Calculated properties

With r²SCAN, we obtain for PaRh₆GaAs₃ (space group P6̄m2, No. 187) a magnetization M of 0.0 μB/atom.
With vdW-DF-cx, we obtain for TlRhSnBr₆ (space group P3, No. 143) a magnetization M of 0.0 μB/atom.
Calculations on FeCl₃ (space group Imm2, No. 44) with r2SCAN+U yield a magnetization M of 0.0 μB/atom.
With r2SCAN+U, we obtain for SrLu2O4 (space group Fd-3m) a magnetization M of 0.0 μB/atom.